{"compound": "CrTi5(PO4)6", "space_group": "P1", "method": "HSE06", "largest unsigned sphere-projected magnetic moment among chromium sites [μ_B]": 2.39, "largest unsigned sphere-projected magnetic moment among titanium sites [μ_B]": 1.05}
{"compound": "Nb2 S4 Se2 W1", "space_group": "Cm, No. 8", "method": "HSE06", "largest unsigned sphere-projected magnetic moment among niobium sites [μ_B]": 0.48}